Computed values

Bi₂ZnO₄ (C2/m) was studied in r²SCAN+rVV10, where its nearest neighbours (Zn–O) equals 1.96 Å and its nearest neighbours (Bi–O) equals 2.15 Å.

Within r²SCAN, Y₂AgGe₂ (P4/mbm) is found to have a nearest neighbours (Ge–Ge) of 2.52 Å, a nearest neighbours (Ag–Ge) of 2.82 Å and a nearest neighbours (Y–Ge) of 2.92 Å.